| Compound | Symmetry | System | Functional | Remark | Result |
|---|---|---|---|---|---|
| zinc-blende CdS | F-43m | H replacing S (HS), chemical potentials referenced to the elemental phases | r2SCAN with HSE06 band edges | not checked against measurements | formation energy with Fermi level in mid gap 2.33 eV; most stable charge with Fermi level in mid gap 1 e |
| C11b MoSi2 with Ni substituted on Si sites at the (112)[1-10] symmetric tilt grain boundary | - | replacing Si at the most compressed boundary site, coverage of one solute atom per 0.82 nm² | r²SCAN | not checked against measurements | segregation energy from a substitutional site in bulk MoSi2 (negative if bound) -0.41 eV |
| tricarbonyl(1,3-cyclohexadiene)ruthenium adsorbed on Si(100)-(2×1), with one Cl on each dimer atom | - | molecular adsorption, coverage 0.85 nm⁻² | HSE06-D3//r2SCAN+rVV10 | not checked against measurements | adsorption energy (negative if bound) -0.50 eV |
| monoclinic HfO2 | - | H-H pair (H_{i}–H_{i}), charge 0, C1 symmetry, local vibrational mode: the 2nd highest of 4, a rattling of H2 mixed with its rotation, which is far from harmonic | HSE06 at r2SCAN's lattice | - | harmonic wavenumber 1268 cm-1 |
| gaseous Rh(SiH3)(CO)4⁻ | - | doublet, anion of: tetracarbonyl(silyl)rhodium | ωB97X-D3(BJ) | - | lowest Hirshfeld spin population on one carbonyl ligand 0.05; highest Hirshfeld spin population on one carbonyl ligand 0.50 |
| the reaction Ni(iPr-amd)2* → Ni(CH3CH(CH3)NC(CH3)NC(CH3)CH3)(iPr-amd)* + H* on Al/Ni-terminated NiAl(110) precovered with 0.6 iPr-amd per nm² | - | 1.64 nm² cell, iPr-amd: N,N'-diisopropylacetamidinate | harmonic transition-state theory on optB88-vdW//rev-vdW-DF2 | the same calculation in rev-vdW-DF2 missed its lab check on clean surfaces' barriers; may be too fast, as any rise to the separated fragments isn't counted | log10 of the forward rate constant in s⁻¹ (200 °C) 1.5; log10 of the forward rate constant in s⁻¹ (300 °C) 3.4; log10 of the forward rate constant in s⁻¹ (400 °C) 4.8; log10 of the reaction probability per collision from the gas (300 °C, if the layer doesn't block it) -2.6 |
| hydroxylated anatase TiO2(001) with 4.7 × 10¹⁴ terminal OH cm⁻² and 3.1 × 10¹⁴ adsorbed HCl cm⁻² | - | 1.28 nm² surface cell | r2SCAN+rVV10 | - | number of broken back bonds in the cell 0.0 |
| fourth transition state in the aqueous cleavage of the Si-Ge bond of SiH(GeH3)(OH)-GeH3 (a cluster model of SiGe) by HF2⁻ | - | 3 further explicit waters, etchant at 1 mol/L, associative path; at this point: H transfer | ωB97M-V/SMD//B3LYP-D4 | - | intrinsic atomic orbital charge on the central Si 1.36 e; intrinsic atomic orbital charge on the leaving Ge -0.22 e |
| polar orthorhombic (Pca21) HfO2 with La on 12.5% of the cation sites, Ce on 6.25% of the cation sites and compensating vacancies on 3.12% of the O sites | - | stress-free, one quasi-random Hf26La4Ce2O62 cell, uniform polarization reversal through the tetragonal structure | HSE06 on r2SCAN+rVV10 geometries | not checked against measurements; the polar phase is strongly distorted; the tetragonal structure is distorted; the reversed state isn't stable | barrier to reach the tetragonal phase 18.9 meV per formula unit |
| α-cristobalite SiO2(101) with 4.9 Si-CH3 per nm² | - | F atom (bonded to Si of the surface) of reacted WF6 (split into CH3F5W (with CH3 from the slab, with no bond to the surface) and F (on Si)), coverage 0.61 per nm² | r2SCAN on r2SCAN+rVV10 geometries | other products may be lower | Bader charge of F (ground state) -0.85 e; Bader charge of F (with the core hole, counting its charge) -0.04 e; adsorbate's gain of Bader electrons with the core hole (which overstates the charge transfer) 0.15 |
| c-[CCH(O)CHCH2CHCH]* + O* → c-[CCH(O)CHCHCHCH]* + OH* on Ir(211) | - | - | rev-vdW-DF2 | not checked against measurements | reaction energy (each species adsorbed separately) -0.10 eV |
| an adatom of Pd on free-standing monolayer 2H-MoSe2 | - | - | rev-vdW-DF2 | such values missed their lab check | transition level above valence band (0/-1) 2.04 eV; transition level below conduction band (0/-1) -0.55 eV; transition level relative to the vacuum level (0/-1) -3.49 eV |